Computed values

Calculations on Pt5SSe8Te in P3m1, No. 156 with PET-MAD-S 1.6 (machine-learned potential) (remark: doubtful: it includes the strain energy of another functional's geometry) yield a heat of formation of -0.44 eV per atom. Calculations on Zr2Al4C5 in R-3m, No. 166 (+1.5% (10-10) biaxial strain) with DFT (r2SCAN) yield a DOS within ~0.4 eV of EF of 0.152 states/eV per atom, an E(ε) − E(0) of 6.832 meV atom⁻¹ and a ⟨σ∥⟩ (tension positive) of 6.021 GPa. With r²SCAN+D3(BJ), we obtain for Sc4SSe3Te2 in R3m, No. 160 a CBM effective mass of 0.70 m_0. With hybrid DFT (HSE06), we obtain for CdPb3Te4 in R-3m, No. 166 (-1.2% (0001) biaxial strain) a theoretical energy gap of 0.64 eV. With DFT (r2SCAN), we obtain for In7Te10 in R32, No. 155 (biaxially strained by +1.5% in the (0001) plane, cell otherwise fixed) a theoretical Eg^dir of 1.324 eV. With MACE-MPA-0 (machine-learned potential), we obtain for Hg2ZnSeTe2 in P3m1 a compression modulus of 39 GPa. With DFT (PBEsol), we obtain for AgCuHgGeS4 in I-4 (-2% uniaxial strain along [100]) a theoretical energy gap of 0.00 eV. With DFT (PBEsol), we obtain for Na2Se5 in C2/m (+2.25% shear strain between [001] and [010]) (remark: doubtful: the gap is so narrow that the bands may be crossed or inverted) a theoretical energy gap of 0.03 eV.